When YMgSn (Pnma) is calculated with r2SCAN, the yttrium 4d occupation number per atom is 2.2, the centre of gravity of the occupied Y 4d states with respect to the Fermi energy is -1.88 eV, the tin 5s occupation number per atom is 1.5, the centre of gravity of the occupied Sn 5s states with respect to the Fermi energy is -7.98 eV, the tin 5p occupation number per atom is 3.7 and the centre of gravity of the occupied Sn 5p states with respect to the Fermi energy is -2.57 eV.
We ran r2SCAN shifted to the HSE06 gap on NaGaOS (Pmc2_1) and found that its a-axis refractive index at 589 nm is 2.06, its refractive index nb at 589 nm is 1.91 and its index of refraction along c at a wavelength of 589 nm is 1.85.
We ran r2SCAN on LiAgP2 (Cc) and found that its dNN(P–P) is 2.17 Å, its shortest Ag–P distance is 2.45 Å and its shortest Li–P distance is 2.63 Å.
We ran r2SCAN on Pd4Au3Sn (I4/mmm) and found that its ΔHf is -0.3 eV atom⁻¹.